Calculated properties

Crystal; System; Method; Remark; (+1/-1) charge transition level above the VBM of InAs [eV]
As monovacancy near the interface of Al2O3-capped, In-terminated InAs(001); 2.0 Å into the InAs from interface 1, the upper cation-terminated (001) face of InAs against Al2O3, at a site bonded to 4 In; HISS; "one site in one model; one charge is only metastable; a nearby site is lower; a lower state of another sort isn't counted; includes a wider rearrangement of the stack; the defect moves or rebonds away from this site; not converged with the cell's size; the same calculation in HSE06 missed its lab check"; 1.36